r²SCAN+rVV10 gives m-HfO₂ (P21/c) with Si on 6.25% of cation sites, arranged so the dopants fill neighbouring cation planes in turn, the planes normal to the polar phase's b axis (Hf₃₀Si₂O₆₄ periodic cell, no epitaxial constraint, relaxed lattice) (remark: not checked against measurements) a Hill average of the bulk modulus, KH of 221 GPa and a G_VRH of 96 GPa.
GGA-PBEsol predicts that Al–Gd co-doped polar o-phase Hf₀.₅Zr₀.₅O₂ (Pca2_1) with Al on 6.25% and Gd on 6.25% of cation sites, compensated by vacancies on 3.12% of O sites (no applied stress, one SQS realization with cell contents Hf₁₄Zr₁₄Al₂Gd₂O₆₂) (remark: not checked against measurements; uncertain, as one strain is very soft) has a Hill average of the bulk modulus, KH of 195 GPa and a G_VRH of 78 GPa.